Calculated properties

| formula | symmetry | experiment | functional | result |
|---|---|---|---|---|
| ordered Zr0.75Ti0.25O2 | I-42m | - | DFT-PBEsol | density 5.699 g/cm³; mean distance to the nearest neighbour 1.979 Å; lattice constant a 5.022 Å; lattice constant c 10.39 Å; mean distance from Zr to its 4 nearest neighbours 2.097 Å; mean distance from Ti to its 4 nearest neighbours 1.852 Å |
| CdRh2O4 | Fd-3m | a = 8.781 Å (spinel) | DFT-PBEsol | density 7.533 g/cm³; mean distance to the nearest neighbour 2.061 Å; lattice constant a 8.768 Å; mean distance from Cd to its 4 nearest neighbours 2.184 Å |
| NaSbSe2 | Fd-3m | NaSbSe2 (β, NaCl type, high-temperature modification, Fm-3m): density = 4.73 g/cm³ (X-ray density) | DFT-PBE | density 4.786 g/cm³; mean distance to the nearest neighbour 2.943 Å; lattice constant a 11.89 Å; mean distance from Sb to its 6 nearest neighbours 2.913 Å |
| Zn3Tl3AlGa2O12 | Cm | - | DFT-PBE | density 7.345 g/cm³; mean distance to the nearest neighbour 1.998 Å; lattice constant a 5.900 Å; lattice constant b 10.22 Å; lattice constant c 8.974 Å; β of the conventional cell 102.7 ° |